rev-vdW-DF2 run on surface step CH3C(C)CC(CH3)CHO* + O* → CH3C(C)CC(CH3)CO* + OH* on the (10-11) face of ruthenium (remark: this method missed its lab check; a lower path, on which other bonds change too, may exist) finished: transition-state energy relative to the separately adsorbed reactants = 1.46 eV
RPBE//rev-vdW-DF2 run on reaction Mo((CH3)3CN)2(C2H5)Cl* + H* → Mo((CH3)3CN)2Cl* + C2H6* on Mo(110) (remark: a bond is so stretched that an adsorbate may be little more than its pieces; the barrier may be far too high, as the path may not begin at the reactant's lowest pose) finished: transition-state energy relative to the separately adsorbed reactants = 1.44 eV
optB88-vdW//rev-vdW-DF2 run on the reaction CCH2CHC* + O* → CCHCHC* + OH* on Ir(111) (remark: the same calculation in rev-vdW-DF2 missed its lab check) finished: transition-state energy relative to the separately adsorbed reactants = 1.52 eV
rev-vdW-DF2 run on surface step CCHCHCHCCHCH2CO* + O* → CCHCHCHCCCH2CO* + OH* on the (211) face of rhodium (remark: this method missed its lab check) finished: transition-state energy relative to the separately adsorbed reactants = 1.53 eV